First-principles data

When orthorhombic Ni5In [Cmmm] (↑↓↑↓ spin stacking of (100) planes) is calculated with WC (remark: doubtful: it includes the strain energy of another functional's geometry), the energy with respect to the ferromagnetically initialized state is 4.48 meV per Ni atom.
We ran r2SCAN meta-GGA on cubic Ni8N [Fm-3m] (↑↓↑↓ spin stacking of (001) planes) (remark: doubtful: it includes the strain energy of another functional's geometry) and found that its energy with respect to the ferromagnetically initialized state is -0.03 meV per Ni atom.